Computed values

w-aluminum nitride, aluminum-site lithium, charge +1, spin 3/2, about C3v symmetry, nucleus: Al with 4 N at 1.87 to 1.92 Å, 1.92 Å from the atom with the most spin, mean of 3 alike
functional: DD-PBE0 on HSE06 geometries
remark: the isotropic part lacks core polarization
isotropic component of the aluminum-27 hyperfine interaction: -8.02 MHz
²⁷Al dipolar hyperfine coupling b (A∥ = a_iso + 2b): 0.65 MHz

α-aluminium oxide in R-3c, oxygen-site chlorine paired with aluminum-site zinc, charge +1, spin 1/2, about C1 symmetry, nucleus: Al with 5 O at 1.78 to 2.03 Å and 1 Cl at 2.25 Å, 2.03 Å from the atom with the most spin
functional: r²SCAN on HSE06 geometries
remark: the isotropic part lacks core polarization
isotropic component of the aluminum-27 hyperfine interaction: -9.66 MHz
²⁷Al dipolar hyperfine coupling b (A∥ = a_iso + 2b): 0.67 MHz